Computed values

CsIF in I4/mmm, #139 by DFT (PBEsol) -> lowest optical phonon at the zone centre (negative if imaginary) 31.76 cm⁻¹, mean electronic relative permittivity 3.241, long-wavelength refractive index (mean over directions) 1.800
W<sub>4</sub>S<sub>3</sub>Se<sub>5</sub> in P3m1, #156, (0001) biaxial strain, ε = -2.4% by GFN1-xTB (tight binding) (remark: doubtful: it relaxed to a cell whose proportions differ from the given one's by over 8%) -> lowest optical phonon at the zone centre (negative if imaginary) 17.51 cm⁻¹
Cd5OSe4 in I-4m2 by DFT (PBEsol) -> lowest optical phonon at the zone centre (negative if imaginary) 28.72 cm⁻¹
AsCl2Br in P1, at 4 GPa by HSE06+D3 -> lowest optical phonon at the zone centre (negative if imaginary) 67.90 cm⁻¹
HgZnSeTe in I212121, at 8 GPa by Stillinger-Weber (force field) -> lowest optical phonon at the zone centre (negative if imaginary) 66.48 cm⁻¹
WAs<sub>2</sub> in C2/m, #12, +1% (001) biaxial strain, out-of-plane dimension fixed by r2SCAN meta-GGA -> lowest optical phonon at the zone centre (negative if imaginary) 116.9 cm⁻¹
Ta<sub>4</sub>CoSi in I422, #97, [110] axis strained uniaxially by +1.6% by r2SCAN meta-GGA -> lowest optical phonon at the zone centre (negative if imaginary) 92.26 cm⁻¹
epsilon1-Cu<sub>3</sub>Ge in Pmmn, #59 by PET-OMat-S (machine-learned potential) -> lowest optical phonon at the zone centre (negative if imaginary) 100.4 cm⁻¹
BaMgPd<sub>2</sub>Zn<sub>2</sub> in P-3m1, #164, (11-20) biaxial strain, ε = -0.5% by r2SCAN meta-GGA -> lowest optical phonon at the zone centre (negative if imaginary) 60.27 cm⁻¹
TiSnPtS<sub>6</sub> in R3, #146, 2 GPa by r2SCAN+D3(BJ) -> lowest optical phonon at the zone centre (negative if imaginary) -49.45 cm⁻¹
RbBeAs in P-6m2 by DFT (PBEsol) -> lowest optical phonon at the zone centre (negative if imaginary) 81.83 cm⁻¹
PdAg<sub>5</sub> in Cmmm, #65, (100) biaxial strain, ε = +0.8% by EAM (force field) -> lowest optical phonon at the zone centre (negative if imaginary) 90.26 cm⁻¹
B2CSe in I-42d by MACE-MPA-0 (machine-learned potential) -> lowest optical phonon at the zone centre (negative if imaginary) 204.2 cm⁻¹
NaSr<sub>2</sub>InI<sub>2</sub>Br<sub>4</sub> in P1, #1, 0.5 GPa by DFT (PBEsol) -> lowest optical phonon at the zone centre (negative if imaginary) 29.34 cm⁻¹, mean electronic relative permittivity 3.657, long-wavelength refractive index (mean over directions) 1.912
RbFeF<sub>6</sub> in R-3m, #166 by B3LYP -> lowest optical phonon at the zone centre (negative if imaginary) 13.35 cm⁻¹
AuSn<sub>2</sub>Sb in R-3m, #166, (0001) biaxial strain, ε = +1% by PET-OMAD-S (machine-learned potential) -> lowest optical phonon at the zone centre (negative if imaginary) 68.22 cm⁻¹
BaPbF6 in R-3 by PET-MAD-S 1.6 (machine-learned potential) -> lowest optical phonon at the zone centre (negative if imaginary) 92.95 cm⁻¹
Ba<sub>3</sub>MgO in Pm-3m, #221 by r2SCAN meta-GGA -> lowest optical phonon at the zone centre (negative if imaginary) 47.33 cm⁻¹
ScBiS<sub>3</sub> in R3c, #161, [1-100] axis strained uniaxially by +1.6% by r2SCAN meta-GGA -> lowest optical phonon at the zone centre (negative if imaginary) 46.72 cm⁻¹
CaCdO<sub>2</sub> in R-3m, #166 by DFT (PBEsol) -> lowest optical phonon at the zone centre (negative if imaginary) 130.0 cm⁻¹, mean electronic relative permittivity 4.758, long-wavelength refractive index (mean over directions) 2.181, birefringence (extraordinary less ordinary index) -0.045
SiGe in P3m1, at 4.5 GPa by B3LYP -> lowest optical phonon at the zone centre (negative if imaginary) 63.74 cm⁻¹
VAs<sub>4</sub> in C2/c, #15 by r2SCAN meta-GGA -> lowest optical phonon at the zone centre (negative if imaginary) 94.46 cm⁻¹
SrPtF in R-3m, #166 by PET-MAD-S 1.6 (machine-learned potential) -> lowest optical phonon at the zone centre (negative if imaginary) 68.38 cm⁻¹
TeS<sub>2</sub> in R-3m, #166, -3% (0001) biaxial strain, out-of-plane dimension fixed by vdW-DF3-opt2 -> lowest optical phonon at the zone centre (negative if imaginary) 128.1 cm⁻¹